First-principles data

| Crystal | Symmetry | Theory | Density of states within about 0.4 eV of the Fermi level [states/eV per atom] |
|---|---|---|---|
| SnSi5C3Ge3 | Pmm2 | DFT (r2SCAN) | 0.076 |